Formula & Space group & Functional & Result \\
\hline
Sr2NiCu3Si2 & P3m1 & DFT-r2SCAN & resistivity times mean free path along worst axis 60.2 ×10⁻¹⁶ Ω m² \\
CaPtSb & Pnma & DFT-r2SCAN & resistivity times mean free path along worst axis 27.4 ×10⁻¹⁶ Ω m² \\
Mg3HfPd12 & P4/mmm & DFT-r2SCAN & resistivity times mean free path along worst axis 19.5 ×10⁻¹⁶ Ω m² \\
Sc$_2$Pd$_8$Au & C2/m & DFT-r2SCAN & resistivity times mean free path along worst axis 19.4 ×10⁻¹⁶ Ω m² \\
BaAu$_2$AlGe & P4/nmm & DFT-r2SCAN & resistivity times mean free path along worst axis 23.0 ×10⁻¹⁶ Ω m² \\
Ni$_8$Ir & I4/mmm & DFT-r2SCAN & resistivity times mean free path along worst axis 8.13 ×10⁻¹⁶ Ω m²; spin polarisation of current 58 % \\
LaRhCuGa$_2$ & P4/nmm & DFT-r2SCAN & resistivity times mean free path along worst axis 20.1 ×10⁻¹⁶ Ω m² \\
Hf4GeAs7 & Pm & DFT-r2SCAN & resistivity times mean free path along worst axis 210 ×10⁻¹⁶ Ω m² \\
La2Pt4GaSb3 & P-4m2 & DFT-r2SCAN & resistivity times mean free path along worst axis 28.9 ×10⁻¹⁶ Ω m² \\
BaPt$_6$B$_4$ & P$\bar{3}$m1 & DFT-r2SCAN & resistivity times mean free path along worst axis 19.3 ×10⁻¹⁶ Ω m² \\
Mg$_3$Rh$_3$Zn & Cmmm & DFT-r2SCAN & resistivity times mean free path along worst axis 14.4 ×10⁻¹⁶ Ω m² \\
Sc2Co3Ge4 & Cmce & DFT-r2SCAN & resistivity times mean free path along worst axis 58.9 ×10⁻¹⁶ Ω m² \\
Ba$_6$Sr$_3$Pd & R$\bar{3}$m & DFT-r2SCAN & resistivity times mean free path along worst axis 104 ×10⁻¹⁶ Ω m² \\
ScHf$_3$S$_6$ & C2/m & DFT-r2SCAN & resistivity times mean free path along worst axis 21.5 ×10⁻¹⁶ Ω m² \\
Sc$_4$Bi$_2$SbAs & P2/m & r2SCAN+rVV10 & resistivity times mean free path along worst axis 58.0 ×10⁻¹⁶ Ω m² \\
W$_2$NiB$_2$ & P4/mbm & DFT-r2SCAN & resistivity times mean free path along worst axis 13.4 ×10⁻¹⁶ Ω m² \\
HfPdAl & Pnma & DFT-r2SCAN & resistivity times mean free path along worst axis 25.4 ×10⁻¹⁶ Ω m² \\
Co$_2$PdGa$_3$ & P4/mmm & DFT-r2SCAN & resistivity times mean free path along worst axis 16.5 ×10⁻¹⁶ Ω m²; spin polarisation of current 49 % \\
Cu3CoS4 & I-42m & DFT-r2SCAN & resistivity times mean free path along worst axis 15.0 ×10⁻¹⁶ Ω m²; spin polarisation of current 78 % \\
Y$_3$Ni$_{19}$B$_{10}$ & C2/m & DFT-r2SCAN & resistivity times mean free path along worst axis 26.7 ×10⁻¹⁶ Ω m² \\
Pd$_2$ZnIn & P4/mmm & DFT-r2SCAN & resistivity times mean free path along worst axis 9.60 ×10⁻¹⁶ Ω m² \\
Y2Rh2Ir3B4 & Fmmm & DFT-r2SCAN & resistivity times mean free path along worst axis 29.0 ×10⁻¹⁶ Ω m² \\
CaMgZn$_{11}$ & C2/m & DFT-r2SCAN & resistivity times mean free path along worst axis 16.3 ×10⁻¹⁶ Ω m² \\
TiPt & Cmcm & DFT-r2SCAN & resistivity times mean free path along worst axis 77.7 ×10⁻¹⁶ Ω m² \\